DFT results

When trigonal In2GaN3 (P3m1, #156) (biaxially strained by -3% in the (0001) plane) is calculated with PET-OMat-S (machine-learned potential), the strain-induced change in total energy is 22.72 meV per atom and the mean biaxial stress (tension positive) is -8.720 GPa.
When tetragonal LaSc2S4I (P4/mmm, #123) (under uniaxial strain of -3% in the [100] direction) is calculated with PBEsol, the strain-induced change in total energy is 3.934 meV per atom and the σ_uniaxial (tensile > 0) is -1.302 GPa.
When monoclinic MgCdCu2O4 (Pm, #6) (sheared by +1.2% between the [010] and [100] axes) is calculated with PBEsol (remark: doubtful: the cell may not be fully relaxed), the strain-induced change in total energy is 0.069 meV per atom.
When Li2TaNbO6 (R-3) (-4.5% biaxial strain in the (0001) plane) is calculated with MACE-MPA-0 (machine-learned potential), the strain-induced change in total energy is 37.99 meV per atom and the mean biaxial stress (tension positive) is -13.03 GPa.
When orthorhombic Pt3Ge2 (Cmcm, #63) (under uniaxial strain of -2.4% in the [010] direction) is calculated with SevenNet-0 (machine-learned potential), the strain-induced change in total energy is 3.198 meV per atom and the σ_uniaxial (tensile > 0) is -2.564 GPa.
We ran PET-OMat-S (machine-learned potential) on tetragonal Ru5Cu2Al7 (P4/mmm, #123) (biaxially strained by +1.6% in the (001) plane) and found that its strain-induced change in total energy is 6.234 meV per atom and its mean biaxial stress (tension positive) is 4.609 GPa.
We ran WC on a freestanding sheet of WSSe (+2.4% in-plane biaxial strain) and found that its strain-induced change in total energy is 16.76 meV per atom and its average in-plane stress σ_2D (+ tensile, − compressive) is 3.656 N/m.
When 3C-SiC (F-43m) (-1% biaxial strain in the (111) plane) is calculated with LDA, the strain-induced change in total energy is 4.002 meV per atom and the mean biaxial stress (tension positive) is -6.383 GPa.
When orthorhombic TiNiSi (Pnma, #62) (biaxially strained by -2% in the (001) plane) is calculated with CHGNet 0.3.0 (machine-learned potential), the strain-induced change in total energy is 4.295 meV per atom and the mean biaxial stress (tension positive) is -2.315 GPa.
When ε-Fe2N-type ditungsten carbide (biaxially strained by -2.25% in the (0001) plane) is calculated with PET-OMAD-S (machine-learned potential), the strain-induced change in total energy is 12.79 meV per atom and the mean biaxial stress (tension positive) is -7.423 GPa.
We ran SevenNet-0 (machine-learned potential) on rhombohedral TiHf3C3N (R3m, #160) (biaxially strained by +2% in the (0001) plane) and found that its strain-induced change in total energy is 12.77 meV per atom and its mean biaxial stress (tension positive) is 8.546 GPa.
We ran PBEsol on Sr2ZrTiO6 (I4/m) (+1% uniaxial strain along [001], other dimensions held) and found that its strain-induced change in total energy is 1.371 meV per atom and its σ_uniaxial (tensile > 0) is 3.345 GPa.
When WMo7Ir5Pt3 (Pm) (-1% uniaxial strain along [001]) is calculated with MACE-MPA-0 (machine-learned potential), the strain-induced change in total energy is 1.811 meV per atom and the σ_uniaxial (tensile > 0) is -3.877 GPa.
We ran MACE-MPA-0 (machine-learned potential) on L12 La3In (Pm-3m, #221) (biaxially strained by -1% in the (110) plane) and found that its strain-induced change in total energy is 1.600 meV per atom and its mean biaxial stress (tension positive) is -0.794 GPa.
We ran PBE on tetragonal lead titanate (P4mm, #99) (biaxially strained by -1% in the (001) plane) and found that its strain-induced change in total energy is 1.439 meV per atom and its mean biaxial stress (tension positive) is -1.660 GPa.
When tetragonal manganese chromite (I41md, #109) (biaxially strained by +1.5% in the (100) plane) is calculated with PET-OMat-S (machine-learned potential) (remark: doubtful), the strain-induced change in total energy is 4.707 meV per atom and the mean biaxial stress (tension positive) is 4.300 GPa.